Simulation summary

- ScTl2LiBr6 (space group P2_1/c): r2SCAN+rVV10 per-atom electron population of the occupied Tl(6s) states 2.0, occupied Tl 6s band center relative to the valence band maximum -3.29 eV, per-atom electron population of the occupied Tl(6p) states 0.8, per-atom electron population of the occupied Sc(3d) states 1.5, per-atom electron population of the occupied Br(4p) states 5.4, occupied Br 4p band center relative to the valence band maximum -1.78 eV